DFT results

a single Pb adatom on bare NiSi(010), in the setting Pnma, whose b is the shortest axis by rev-vdW-DF2 (remark: the same calculation in r2SCAN+rVV10 missed its lab check on barriers; the thin slab distorts; the surface is metastable, as it has a lower form) -> ΔE_hop, easy direction 0.504 eV
Y adatom on Al(100) by RPBE (remark: the same calculation in r2SCAN+rVV10 missed its lab check on barriers) -> ΔE_hop, easy direction 0.433 eV, surface exchange barrier 0.258 eV
a single Bi adatom on Mo(100) by RPBE (remark: the same calculation in r2SCAN+rVV10 missed its lab check on barriers) -> ΔE_hop, easy direction 0.821 eV
W adatom on Ag(100) by r2SCAN+rVV10 (remark: this method missed its lab check on barriers) -> ΔE_hop, easy direction 0.618 eV, surface exchange barrier 0.496 eV
C adatom on Ru(10-10) by RPBE (remark: the same calculation in r2SCAN+rVV10 missed its lab check on barriers; the slab's magnetism may be an artefact) -> ΔE_hop, easy direction 0.684 eV
Ru/Ir(111) (single Ru adatom, 0.25 ML Cl) by PBEsol (remark: not checked against measurements; the search for paths was incomplete; the adatom is metastable, as it's lower once it enters or rearranges the surface; it may sink or react before it hops; it has partly or wholly broken a bond of the surface; the added element's arrangement is assumed) -> ΔE_hop, easy direction 0.452 eV
Sn adatom on Zr(0001) by PBEsol (remark: the same calculation in r2SCAN+rVV10 missed its lab check on barriers) -> ΔE_hop, easy direction 0.052 eV
lone copper adatom on a pseudomorphic Co monolayer film on Rh(111) by r2SCAN+rVV10 (remark: not checked against measurements; the search for paths was incomplete; a lower site may have been missed; the added element's arrangement is assumed) -> ΔE_hop, easy direction 0.022 eV
Ta adatom on W(100) by RPBE (remark: the same calculation in r2SCAN+rVV10 missed its lab check on barriers) -> ΔE_hop, easy direction 1.761 eV, E_d (hopping, second easiest direction) 1.791 eV, surface exchange barrier 2.095 eV
single V adatom on clean RuAl(110) by rev-vdW-DF2 (remark: the same calculation in r2SCAN+rVV10 missed its lab check on barriers; a lower route may have been missed; functionals disagree on its spin) -> ΔE_hop, easy direction 1.272 eV, E_d (hopping, second easiest direction) 1.322 eV